Within r2SCAN+rVV10, the (001) surface of CoPt3Bi8 (P2/m) (no spin) is found to have a surface energy of 1.0 J/m2.